We ran SevenNet-0 (machine-learned potential) on YScInAl (P4mm) and found that its cell volume per atom is 23.0 Å3/atom.